Simulation summary

[AgCl3]²⁻ dissolved in water, trigonal planar, singlet by B3LYP-D4/C-PCM with no outer waters => r(Ag–Cl) 2.555 Å
(2×2)-O/Ru(0001) with 1/4 ML of O at hcp sites, reaction SiMe3(NMe2) → SiMe3* + NMe2* (dissociative adsorption), 1.01 nm² supercell by r²SCAN+rVV10 (remark: not checked against measurements) => adsorption energy before reaction (negative if bound) -1.21 eV, reaction energy relative to the separated reactants -1.85 eV, E_rxn at the most stable site found (product vs. separated reactants) -2.12 eV
gaseous MoCl5(SMe)⁻, doublet, anion of: pentachloro(methanethiolato)molybdenum by ωB97X-D3(BJ) => widest angle at molybdenum between Mo–Cl and Mo–S bonds 170 °
gaseous Al(OH)3, name: trihydroxoaluminium by ωB97M-V//ωB97X-D3(BJ) (remark: the ion is at best metastable) => Al 3s AO contribution to the excess-electron MO (optimized anion) 30 %, Al 3p AO contribution to the excess-electron MO (optimized anion) 26 %, O 2p AO contribution to the excess-electron MO (optimized anion) 14 %, H 1s AO contribution to the excess-electron MO (optimized anion) 4 %, proportion of the additional electron's orbital in the relaxed negative ion not described by the free atoms' occupied shells 24 %, rms radius of the added electron's orbital at the anion equilibrium geometry 2.5 Å
gas-phase oxidative addition Ir(C2H4)Cp + HCl → IrH(C2H4)CpCl by ωB97M-V//ωB97X-D3(BJ) (remark: this method missed its lab check on transition metals' reaction enthalpies) => heat of reaction ΔH at 298 K -189.1 kJ mol⁻¹, Gibbs free energy of reaction at 100 °C and 1 bar -132.9 kJ mol⁻¹, Gibbs free energy of reaction at 200 °C and 1 bar -117.8 kJ mol⁻¹, Gibbs free energy of reaction at 300 °C and 1 bar -102.6 kJ mol⁻¹, Gibbs free energy of reaction at 400 °C and 1 bar -87.5 kJ mol⁻¹
TaBe3 (R-3m), r2SCAN-optimized geometry by LAK + Boltzmann transport with a constant mean free path (remark: the same calculation in r2SCAN missed its lab check; the mean Hall coefficient's sign depends on the scattering that is assumed) => ordinary Hall coefficient for B ∥ a and ωcτ ≪ 1 at 295 K (RH < 0 for electrons) 0.138 ×10⁻¹⁰ m³/C, normal Hall coefficient at 295 K in a weak magnetic field parallel to c (negative for n-type conduction) -1.62 ×10⁻¹⁰ m³/C, ordinary Hall coefficient R0 in the weak-field limit at 295 K, averaged over directions (negative for electron-like carriers) -0.448 ×10⁻¹⁰ m³/C
amorphous Si3N4 with 4.3 NH2 and 4.3 NH per 100 Å² of surface, reaction Mo(CO)6 → Mo(CO)5* + CO at a full inhibitor layer of HCOOH (bound by HCOOH + NH2* → CHO2* + NH3; 4.3 per nm²), less one molecule per cell,, surface cell area 1.16 nm² by r²SCAN+rVV10 (remark: not checked against measurements; its edge-sharing tetrahedra may be unusually reactive; one patch of a glass that a learned potential made; the slab has a lower form) => ΔE‡ relative to the separated reactants 0.72 eV, transition-state energy relative to the adsorbed state 1.39 eV, inhibitor-induced shift in transition-state energy (inhibited minus uninhibited surface, each at its best site) 0.18 eV, reaction energy from the separated reactants to the adsorbed products 0.04 eV, reaction energy between isolated reactants and isolated products 0.30 eV
gas-phase dissociative ionization e⁻ + WF5(NHMe) → WF4(NHMe)⁺ + F + 2 e⁻ by ωB97M-V//ωB97X-D3(BJ) (remark: not checked against measurements) => thermodynamic threshold energy at 0 K 12.62 eV
sphalerite-structure AlN:Y (4.17 at.% of cations), 0 GPa, Al46Y2N48 quasirandom supercell, single configuration by DFT-PBEsol (remark: not checked against measurements) => a-axis length 4.412 Å
the gas-phase reaction BCl3(NHMe2) → BCl3 + HNMe2 by a collision-limit estimate on ωB97M(2)//PBE0-D3(BJ) (remark: not checked against measurements) => log10 of the upper-bound first-order rate constant (s⁻¹) in the high-pressure limit at 200 °C 3.7, log10 of the upper-bound first-order rate constant (s⁻¹) in the high-pressure limit at 300 °C 6.3, log10 of the upper-bound first-order rate constant (s⁻¹) in the high-pressure limit at 400 °C 8.2
amorphous InGaZnO4 (a-InGaZnO4), Ga atom (bonded to 4 O; 3.72 Å from the defect) at an O vacancy holding two H (charge +2; as one H on metal and a hydroxyl; the missing O was bonded to 2 In and 1 Ga; nearest metals Ga at 1.8 Å, In at 2.1 Å, In at 3.0 Å, Ga at 3.7 Å and Ga at 3.7 Å) by HSE06 on r²SCAN geometries (remark: such values missed their lab check; a learned potential made the glass) => ⁷¹Ga quadrupole coupling C_Q (eQV_zz/h) -14.8 MHz
TS3 for Si–Ge bond cleavage in SiH(GeH3)2-GeH3 (SiGe cluster model) by aqueous OH⁻, 3 further explicit waters, etchant at 1 mol/L, associative path; at this point: H transfer by B3LYP-D4/C-PCM => Si-Ge bond distance (bond to the leaving group) 4.097 Å, imaginary frequency magnitude 1350 cm⁻¹
GaMe3 adsorbed on bare rutile TiO2(110), coverage 0.87 per nm², reacted: split into GaC2H6 (on O) and CH3 (on O), 1 Ga-C bond opened by RPBE-D3//r²SCAN+rVV10 (remark: not checked against measurements; electrons probably enter the slab's conduction band, so it's sensitive to the cell and method; depends on the slab's thickness; other products may be lower) => energy change on reactive adsorption of the gas-phase molecule (negative if exothermic) -1.26 eV
reaction Cu(dmap)2* + O* → Cu(CH3N(CH3)CH2C(CH3)O)(dmap)* + OH* on Cu(111), dmap: 1-dimethylamino-2-propoxide by harmonic transition-state theory on RPBE//rev-vdW-DF2 => log₁₀(k1/s⁻¹), forward step, per site with θ = 1 for each adsorbed reactant, T = 200 °C 6.0, log₁₀(k1/s⁻¹), forward step, per site with θ = 1 for each adsorbed reactant, T = 300 °C 7.3, log₁₀(k1/s⁻¹), forward step, per site with θ = 1 for each adsorbed reactant, T = 400 °C 8.2, log10 of the reverse rate coefficient in s⁻¹ per surface site at 300 °C, for unit coverages of the reacting species -0.3
Cu2O(100) model of the Cu native oxide, with 5.6 bridging OH sites per nm², reaction O-H* + HfCp(NMe2)3 → O-Hf(C5H5)(NMe2)2* + HNMe2 (HfCp(NMe2)3 = (cyclopentadienyl)tris(dimethylamido)hafnium), lateral cell area 1.43 nm², under 10 Pa of gas by transition-state theory on HSE06-D3(BJ)//r²SCAN+rVV10 (remark: r2SCAN+rVV10 missed its lab check on sticking probabilities) => activation energy for reaction out of the adsorbed state from the Arrhenius equation at 250 °C 0.19 eV, decadic logarithm of the rate coefficient in s⁻¹ for reaction out of the adsorbed state at 250 °C 9.8, log10(k_−1/s⁻¹) for the reverse step at 250 °C 6.7, decadic logarithm of the reaction probability per incident molecule at 250 °C 0.0
2H-tungsten disulfide (P6_3/mmc), carbon interstitial (C_i) by DFT-HSE06 (remark: a lower state may be missing; this method missed its lab check) => ε(0/−) − Ev 0.69 eV, Ec − ε(0/−) 0.90 eV, ε(−/2−) − Ev 1.24 eV, Ec − ε(−/2−) 0.35 eV
NHNH/Mo(321) by detailed balance with unit sticking on rev-vdW-DF2 (remark: this method missed its lab check on binding energies) => common logarithm of the desorption rate coefficient k_des in s⁻¹ at 200 °C -20.3, common logarithm of the desorption rate coefficient k_des in s⁻¹ at 300 °C -13.7, common logarithm of the desorption rate coefficient k_des in s⁻¹ at 400 °C -9.2
amorphous InGaZnO_x (In/Ga/Zn molar ratio 4/1/1), O atom (bonded to 3 In and 1 Ga; 3.10 Å from the defect) at interstitial H (charge +1; as a hydroxyl; nearest metals In at 2.4 Å, In at 2.8 Å, In at 2.8 Å, In at 2.9 Å and Ga at 3.0 Å) by DFT-r2SCAN (remark: such values missed their lab check; a learned potential made the glass; the sign means little, as η is near 1) => ¹⁷O quadrupole coupling C_Q (eQV_zz/h) 2.51 MHz, electric-field-gradient (EFG) asymmetry η 0.93
amorphous In-Zn oxide (In:Zn = 1:1), O atom (neighbours In at 2.11 Å (which has 4 O), In at 2.17 Å (5 O), In at 2.21 Å (6 O), In at 2.53 Å (4 O); 3.21 Å from the defect) at an O vacancy (charge +1; the missing O was bonded to 3 In and 1 Zn; nearest metals In at 2.1 Å, In at 2.5 Å, Zn at 2.6 Å, In at 2.9 Å and Zn at 3.4 Å) by LAK on r²SCAN geometries (remark: a learned potential made the glass; it may ionize in a larger cell; this form is never the stable one in HSE06) => Ns↑ − Ns↓ in the atom's PAW sphere 0.011 electrons, np↑ − np↓ within the atomic PAW sphere 0.061 electrons
a free-standing (111) film of 5 cation layers cut from monoclinic (P21/c) HfO2, in-plane lattice relaxed, with areas as cut, bare by r²SCAN+rVV10 (remark: not checked against measurements) => surface energy per unit area (mean of both faces) 1.67 J/m2, excess energy over the monoclinic bulk crystal (space group P21/c) 505.5 meV per cation, absolute electrostatic potential energy difference between the vacuum regions on either side of the slab 0.00 eV
an extra Cs atom in amorphous SiO2, Fermi level at mid-gap by HSE06 on r²SCAN geometries (remark: not checked against measurements; a learned potential made the glass) => most stable charge state 1 e
CH3/RhAl(110), Al/Rh-terminated surface, supercell area of 1.01 nm² by rev-vdW-DF2 (remark: the surface itself rearranges; a forced packing, past saturation; may be far too high, as forms that rebuild the surface were set aside) => eΦ at an adsorbate coverage of 12.9 per nm² 4.32 eV, adsorbate Bader charge, averaged over the adlayer, at 12.9 adsorbates/nm² -0.42 e
α-cristobalite SiO2(101) with 4.9 F per nm², recoil ejection of F from the surface, kick along the outward normal to the F atom, which has 1 F-Si bond to the surface and is outermost, 1.63 nm² cell at 0 K, one trajectory after a recoil of 8.315 eV by r²SCAN molecular dynamics => peak magnitude of the restoring force acting on the F recoil 5.19 eV/Å, F height change z − z0 at the peak restoring force 0.45 Å, polar ejection angle θ as the F clears the surface 23 °, lateral translational energy of F upon detachment from the surface 0.12 eV, instantaneous kinetic energy of the substrate atoms as the F breaks clear 0.16 eV, largest substrate-atom displacement u_max at the instant the emitted F gets clear 0.63 Å
gas-phase reaction TeMe(CF3) → TeMe + CF3 by a collision-limit estimate on PBE0-D3(BJ) (remark: not checked against measurements; spin-orbit coupling is treated only roughly) => log10 of the upper-bound first-order rate constant (s⁻¹) in the high-pressure limit at 200 °C -4.7, log10 of the upper-bound first-order rate constant (s⁻¹) in the high-pressure limit at 300 °C -0.8, log10 of the upper-bound first-order rate constant (s⁻¹) in the high-pressure limit at 400 °C 2.0
rhodium metal (Fm-3m), isolated 0.95 nm thick (100) slab, 5 monolayers, 300 K, transport along [011] by PBEsol + non-self-consistent spin-orbit coupling on rescaled r²SCAN geometries (remark: not checked against measurements) => ballistic conductance per unit width 20.5 G₀/nm, area-normalized ballistic conductance 1.68 ×10¹⁵ S/m², bulk-normalized ballistic conductance per area 0.738, fraction of bulk conductivity at the same constant scattering time 0.541
gas-phase reaction RuCp(dmpd) → Ru(dmpd) + Cp, dmpd: 2,4-dimethylpentadienyl by CCSD(T)//PBE0-D3(BJ) (remark: not checked against measurements) => bond dissociation energy at 298 K (as an enthalpy) 554.1 kJ mol⁻¹
TaB2 (P6/mmm), H trapped at a vacancy of Ta by PBEsol on rescaled r²SCAN geometries (remark: not checked against measurements; the real crystal is probably full of vacancies, unlike this ideal one) => log₁₀(N_vac/N_host) for a trapped H fraction of 0.5 at T = 100 °C -17.0, log₁₀(N_vac/N_host) for a trapped H fraction of 0.5 at T = 400 °C -9.9, log₁₀(N_vac/N_host) for a trapped H fraction of 0.5 at T = 800 °C -6.7
Si0.5Ge0.5(100)-(2×1), with one H on each dimer atom, Mo(CO)6 adsorbed, 1.22 nm² cell, gas at 10 Pa by transition-state theory on ωB97M-V//r²SCAN+rVV10 (remark: not checked against measurements; one random arrangement of the alloy) => log10 of the fractional coverage of physisorbed or chemisorbed intact molecules in equilibrium with the gas at 250 °C, not counting reactions -8.5
missing O atom with N added, near the boundary of amorphous Al2O3 on amorphous InGaZn4O7, distance from interface 1 into the amorphous Al2O3: 1.9 Å by HISS (remark: one site in one model; the same calculation in HSE06 missed its lab check) => Fermi level above the amorphous InGaZn4O7 VBM at which charge states 0 and -1 have equal formation energy 2.32 eV
the aqueous cleavage of the Si-O bond of SiF3-OSi(OH)3 (a cluster model of SiO2) by NH2O⁻, 3 further explicit waters, etchant at 1 mol/L, associative path by ωB97M-V/C-PCM//B3LYP-D4 (remark: this method missed its lab check) => Gibbs free energy of the product complex relative to the separated reactants at 25 °C -89.3 kJ mol⁻¹
cobalt monosilicide (P2_13), random distribution of C on the Si sublattice, Si-site fraction 24%, overall site fraction 12.0/100 by r²SCAN on PBEsol geometries (remark: many defects may have changed form on relaxing; not fully relaxed) => approximate percentage of the projected density of states at EF on Co atoms 95 %, approximate percentage of the projected density of states at EF on Si atoms 4 %, approximate percentage of the projected density of states at EF on C atoms 2 %
diamond cubic Si (Fd-3m), interstitial Fe, charge 0, spin 1, about Td symmetry, nucleus: Si with 4 Si at 2.35 to 2.36 Å, 4.52 Å from the atom with the most spin, mean of 12 alike by PBEsol on HSE06 geometries => N↑ − N↓ in the atom's Voronoi cell 0.004 electrons